First-principles data

formula & symmetry & functional & remark & computed band gap [eV] \\
\hline
monoclinic ScClBr$_{2}$ & C2/m, #12 & r2SCAN+rVV10 & - & 3.2 \\
tetragonal Al$_{2}$Ni$_{2}$VTa & P-4m2, #115 & HSEsol+SOC & doubtful: the gap is so narrow that the bands may be crossed or inverted & 0.1 \\
tetragonal SnCu$_{2}$BeSe$_{4}$ & I-4, #82 & r2SCAN+SOC & - & 0.4 \\
Mg6RhAg & I4/mmm & WC & - & 0.0 \\
tetragonal ordered LaAs$_{0.5}$Sb$_{0.5}$ & P4/mmm, #123 & HSE06 & - & 0.0 \\
monoclinic PbGe$_{2}$Te$_{3}$ & Cm, #8 & HSE12 & - & 1.0 \\
trigonal ordered Cd$_{0.125}$Zn$_{0.875}$Te & P3m1, #156 & HSE06 & - & 1.9 \\
monoclinic hafnium tungstate (HfW$_{2}$O$_{8}$) & C2/m, #12 & DD-RSH-CAM & - & 6.7 \\